First-principles data

DFT (PBE) predicts that a (110) slab of ZrHfO4 in I4_1/a (3.6 Å thick) has an average nearest-neighbor distance ⟨dNN⟩ of 1.994 Å, a slab thickness between the outermost nuclei of 1.924 Å and a minimum interatomic distance of 1.992 Å.
r²SCAN+rVV10 predicts that a (110) slab of Al2RhCo in P4/mmm (4.2 Å thick) (remark: doubtful: it includes the strain energy of another functional's geometry) has a surface energy γ of 2.41 J/m^2.